DFT results

1. orthorhombic V$_2$IrSi [#71]: r2SCAN C$_{abs}$/V of a small sphere in water (400–700 nm) 10 μm²/μm³, C$_{abs}$/V of a small sphere in water (700–1350 nm) 3.6 μm²/μm³
2. cubic Cm [#225]: r2SCAN C$_{abs}$/V of a small sphere in water (400–700 nm) 16 μm²/μm³, C$_{abs}$/V of a small sphere in water (700–1350 nm) 3.9 μm²/μm³
3. Ca4Zn3Si [Pmm2]: r2SCAN C$_{abs}$/V of a small sphere in water (400–700 nm) 34 μm²/μm³, C$_{abs}$/V of a small sphere in water (700–1350 nm) 6.9 μm²/μm³
4. cubic Rb$_3$Pb$_4$F$_{12}$ [#204]: r2SCAN C$_{abs}$/V of a small sphere in water (400–700 nm) 0.44 μm²/μm³, C$_{abs}$/V of a small sphere in water (700–1350 nm) 2.9 μm²/μm³